Simulation summary

According to PET-OMAD-S (machine-learned potential), AgBiBr2Cs2I4 [I4/mmm, tetragonal] (remark: doubtful: the cell and its end members may not have kept one structure) has an alloy formation enthalpy from the Fm-3m parent compounds Cs2AgBiBr6 and Cs2AgBiI6 of 3.833 meV per atom.